First-principles data

Crystal	Space group	Case	Theory	Result
CuSbTe	Pnma, No. 62	Zn substituting for Cu (Zn_Cu), 1 in every 8 substituted	DFT-PBEsol	calculated E_LUMO − E_HOMO 0.000 eV
NaYP2S6	P-1, No. 2	neutral antisite P on the S sublattice (P_S) (site 5 of 6), supercell of 40 atoms	DD-r²SCANH	calculated E_LUMO − E_HOMO 2.553 eV; total magnetization of the cell 1 μB; largest atomic spin magnetic moment 0.360 μB
Ga9NAs8	P31m, No. 157	-	DFT (LDA)	calculated E_LUMO − E_HOMO 0.000 eV
ordered InAs0.75Sb0.25	P1, No. 1	-	PBEsol+D3(BJ)	calculated E_LUMO − E_HOMO 0.000 eV
ordered InTe0.25Se0.5S0.25	Pm, No. 6	Ge substituting for In (Ge_In) (site 4 of 8), 1 in every 16 substituted	DD-RSH-CAM	calculated E_LUMO − E_HOMO 0.000 eV
tetragonal BaO2	I4/mmm, No. 139	Be substituting for O (Be_O), 1 in every 32 substituted	DD-r²SCANH	calculated E_LUMO − E_HOMO 3.049 eV
CaV2O5 (calcium vanadium oxide)	P2_1/m, No. 11	-	DFT-HSE06	calculated E_LUMO − E_HOMO 3.330 eV; largest atomic spin magnetic moment 1.002 μB
ordered In0.5Ga1.5NAs	R3m, No. 160	Si substituting for N (Si_N) (next to 3 Ga and 1 In), 1 in every 8 substituted	DFT-r2SCAN	calculated E_LUMO − E_HOMO 0.000 eV